Calculated properties

Formula  Space group  Case  Functional  Distance from Li to its nearest atom (at the core, charge -1) [Å]  Löwdin charge of Li (at the core, charge -1) [e]  Distance of its best site from the core's centre (charge -1) [Å]  Excess Voronoi volume of its best site in the clean core (charge -1) [%]
GaP  F-43m  interstitial Li at the P core of the 30° Shockley partial, Burgers vector 1/6⟨112⟩, line along ⟨110⟩, glide plane (111), core structure: glide set, with its core atoms paired along the line, one defect per 15.4 Å of line  r2SCAN  2.49  0.77  1.1  2.1